According to HSE03, a sheet of MgMoF₆ (C2/m) (thickness 1 layer) has a largest spin moment on one atom of 1.273 μB.
At the PET-OMAD-S+D3(BJ) (machine-learned potential) level, Si substituting for Te in tetradymite-type Sb2SeTe2 (R-3m) (1 in 14) shows a substitution energy of 1.22 eV.
According to DFT-r2SCAN, a neutral vacant Al site (Va_Al) (site 2 of 5) in Al₅As₂Sb₃ (Cm) (70-atom simulation cell, with respect to the elemental phases) has a defect formation energy of 3.88 eV.
According to DFT-PBEsol, a neutral vacant Se site (Va_Se) in a sheet of Nb₃Se₂ (45-atom supercell, Nb-rich conditions) has a defect formation energy of 1.11 eV.
At the DFT-r2SCAN level, a neutral Si vacancy in a sheet of Ti2SiAsTe2 (24-atom cell) shows a work function of 4.68 eV.
At the HSEsol level, an O-on-N substitution (O_N) (site 2 of 4) in ZrTi₂N₃ (P3̄m1) (1/24 substitution) shows a density of states within about 0.4 eV of the Fermi level of 0.308 states/eV per atom.
At the DFT-PBEsol level, the (110) surface of Pd5Ge (C2/m) (13.3 Å film) shows a work function of 5.13 eV.
According to DFT-r2SCAN, a neutral Cs-on-Rb antisite (Cs_Rb) in CsRbPtC₂ (P3m1) (30-atom simulation cell, with respect to the elemental phases) has a defect formation energy of -0.08 eV.